First-principles data

rutile tin dioxide, yttrium atom occupying a tin lattice site (Y_Sn), charge 0, spin 1/2, about Cs symmetry, nucleus: Sn with 6 O at 1.99 to 2.15 Å, 2.15 Å from the atom with the most spin
functional: HSE06 hybrid DFT
remark: the isotropic part lacks core polarization
a_iso(¹¹⁹Sn): 105 MHz
anisotropic ¹¹⁹Sn hyperfine coupling constant b (A∥ = a + 2b): 5.33 MHz

monoclinic gallium oxide, nitrogen-tin pair (N_O–Sn_Ga), charge +1, spin 1/2, on the Ga site with 6 O at a mean 2.00 Å and the O site with 3 Ga at a mean 1.87 Å, about Cs symmetry, nucleus: Sn with 5 O at 2.03 to 2.11 Å and 1 N at 2.05 Å, part of the defect, 2.05 Å from the atom with the most spin
functional: DD-PBE0 on HSE06 geometries
remark: the isotropic part lacks core polarization
a_iso(¹¹⁹Sn): 341 MHz
anisotropic ¹¹⁹Sn hyperfine coupling constant b (A∥ = a + 2b): 10.3 MHz

quartz (silica) (P3221), aluminum-tin pair (Al_Si–Sn_Si), charge 0, spin 1/2, about C1 symmetry, nucleus: Sn with 4 O at 1.89 to 1.98 Å, part of the defect, 1.98 Å from the atom with the most spin
functional: DD-PBE0 on HSE06 geometries
remark: HSE06, which gave the structure, may spread the hole too far; the isotropic part lacks core polarization
a_iso(¹¹⁹Sn): 321 MHz
anisotropic ¹¹⁹Sn hyperfine coupling constant b (A∥ = a + 2b): 12.3 MHz

C (Fd-3m), Mg on C's site next to Sn on C's site, charge -1, spin 1/2, about C1 symmetry, nucleus: Sn with 6 C at 1.99 to 2.31 Å and 1 Mg at 2.30 Å, part of the defect, 3.47 Å from the atom with the most spin
functional: DD-PBE0 on HSE06 geometries
remark: the isotropic part lacks core polarization
a_iso(¹¹⁹Sn): -70.3 MHz
anisotropic ¹¹⁹Sn hyperfine coupling constant b (A∥ = a + 2b): -7.71 MHz

zinc-blende GaP (F-43m), Sn on P's site, charge 0, spin 1/2, about C1 symmetry, nucleus: Sn with 4 Ga at 2.52 to 2.66 Å, part of the defect and with the most spin
functional: HSE06 hybrid DFT
remark: the isotropic part lacks core polarization
a_iso(¹¹⁹Sn): 240 MHz
anisotropic ¹¹⁹Sn hyperfine coupling constant b (A∥ = a + 2b): -319 MHz

zinc-blende GaAs (F-43m), Sn on As's site, charge 0, spin 1/2, about C1 symmetry, nucleus: Sn with 4 Ga at 2.54 to 2.65 Å, part of the defect and with the most spin
functional: DD-PBE0 on HSE06 geometries
remark: probably depends on the cell's size; sensitive to the k-mesh; rough, as it's sensitive to the k-mesh; the isotropic part lacks core polarization
a_iso(¹¹⁹Sn): 132 MHz
anisotropic ¹¹⁹Sn hyperfine coupling constant b (A∥ = a + 2b): -192 MHz

monoclinic hafnium oxide (P21/c), lutetium-tin pair (Lu_Hf–Sn_Hf), charge +1, spin 1, about C1 symmetry, nucleus: Sn with 6 O at 2.00 to 2.14 Å, part of the defect, 4.49 Å from the atom with the most spin
functional: r2SCAN on HSE06 geometries
remark: the isotropic part lacks core polarization
a_iso(¹¹⁹Sn): 49.3 MHz
anisotropic ¹¹⁹Sn hyperfine coupling constant b (A∥ = a + 2b): 2.43 MHz